Calculated properties

Within r²SCAN, RhSi3Th2 in No. 69 is found to have a calculated bandgap energy of 0.0 eV.